DFT results

vdW-DF-cx gives CsCl-type MnZn a net moment of 0.00 μB per atom.

optB88-vdW predicts that ordered W0.25Mo0.75Te2 (Imm2, No. 44) (under biaxial strain of -3.6% in the (001) plane, other dimensions fixed) has a mean electron mass of 0.44 electron masses.